Computed values

| crystal | symmetry | case | theory | result |
|---|---|---|---|---|
| Ga-Pb-Bi compound GaPbBi₂ | Fm3̄m, no. 225 | - | rMS-RPBEl | E_form 0.13 eV/atom |
| lutetium iron germanide (LuFeGe₂) | Cmcm, no. 63 | under biaxial strain of -1.5% in the (001) plane | DFT-HSE06 | strain energy 1.304 meV atom⁻¹; mean biaxial stress (tension positive) -0.783 GPa |
| Sc4LiCu2Zn | R-3m | - | DFT-PBEsol | E_form -0.18 eV/atom |
| copper sulfide (Cu₂S₃) | R3̄m, no. 166 | - | DFT (LDA) | volume per atom 14.2 Å^3/atom |